DFT results

Within r2SCAN+rVV10, hydroxylated α-Al₂O₃(0001) (15.3 nm⁻² bridging OH) with 5.1 nm⁻² of the OH exchanged for F (1.37 nm^2 surface supercell) (remark: from a provisional projection) is found to have a mean ICOHP for F-Al pairs where the added F binds to 2 Al of -4.92 eV and a mean F-Al bond order (ICOBI) for added F bonded to 2 Al of 0.34.

Within r2SCAN+rVV10, initially clean Al(111) after adsorption of 4.8 F atoms per nm² (0.83 nm^2 surface supercell) (remark: a rebuilt layer, which a real surface needn't reach; from a provisional projection) is found to have an average F-Al ICOHP for added F bonded to 2 Al (at least one of them more than 0.6 Å above the F) of -4.50 eV and a mean F–Al bond index ICOBI for added F located more than 0.6 Å below the topmost of its 2 bonded Al of 0.35.